Simulation summary

Compound & Case & Functional & Remark & Excess stress per face along the cell's 7.11 Å edge (positive if tensile) [N/m] & Excess stress per face perpendicular to the cell's 7.11 Å edge (positive if tensile) [N/m] & Magnitude of the shear excess stress per face along the cell's 7.11 Å edge [N/m] \\
\hline
free-standing (111) slab of polar orthorhombic (Pca21) HfO2 with 4 cation layers & polar axis ∥ c, adsorbate-free & r2SCAN+rVV10 & not checked against measurements; includes the effect of the field from its faces' net charge & 3.47 & 3.27 & 0.14 \\